We ran r2SCAN meta-GGA on La on Ru's site in amorphous Ru50Zr50 (mean over sites) (remark: not checked against measurements; a learned potential made the glass; some hops end in hardly any well; only 1 site gave a value; sites were chosen for an easy hop of the host's atom) and found that its barrier to hop into a neighbouring Ru vacancy is 0.28 eV.
We ran r2SCAN meta-GGA on Pt on Ru's site in amorphous Ru72B28 (mean over sites) (remark: not checked against measurements; a learned potential made the glass; sites were chosen for an easy hop of the host's atom) and found that its barrier to hop into a neighbouring Ru vacancy is 0.61 eV.